First-principles data

Crystal  Method  Shortest interatomic distance across the interface [angstrom]  Interface dipole barrier [eV]
bcc K(110) grown on hexagonal BeO(11-20)  r²SCAN+rVV10  3.01  0.471